Relaxed structures from a DFT study of the gas-phase abstraction Hf(CH3O)4 + Cl → Hf(CH3O)3(HCHO) + HCl

They can include metastable forms and fragments. Learned potentials proposed many of the starting structures.

The reactants' complex (4 C, 1 Cl, 12 H, 1 Hf and 4 O atoms, doublet), relaxed in ωB97X-D3(BJ):
22
pbc="F F F"
Hf -0.031 -0.545 0.238
C 1.502 -2.273 -2.123
H 1.117 -3.307 -2.075
H 1.35 -1.895 -3.149
H 2.588 -2.297 -1.922
O 0.846 -1.463 -1.198
C -0.919 1.366 -2.094
H -1.951 1.445 -2.479
H -0.463 2.372 -2.129
H -0.349 0.704 -2.771
O -0.926 0.874 -0.778
C -2.648 0.911 1.733
H -3.051 1.445 2.609
H -3.273 0.014 1.527
H -2.667 1.506 0.801
O -1.377 0.434 1.956
C 2.374 0.626 2.19
H 3.178 -0.099 2.405
H 2.829 1.515 1.717
H 1.925 0.938 3.15
O 1.411 0.06 1.356
Cl -1.465 -2.331 1.038
